{"formula": "lithium thallium bromide Li3Tl2Br5", "sg": "C2/m, #12", "case": "(010) facet, 4.2 Å thick film", "xc": "hybrid DFT (HSE06)", "surface energy [J/m²]": 0.12}
{"formula": "FeAlGe", "sg": "P4/nmm", "case": "(001) surface, 5.5 Å film", "xc": "AM05", "remark": "doubtful: it includes the strain energy of another functional's geometry", "surface energy [J/m²]": 1.54}
{"formula": "cesium gold arsenide Cs5AuAs2", "sg": "R-3m, #166", "case": "(11-20) facet, 12.3 Å thick film", "xc": "DFT (r2SCAN)", "surface energy [J/m²]": 0.25}
{"formula": "Mg4AuZn3 intermetallic", "sg": "R-3m, #166", "case": "(10-10) facet, 6.6 Å thick film", "xc": "DFT (PBEsol)", "surface energy [J/m²]": 0.99}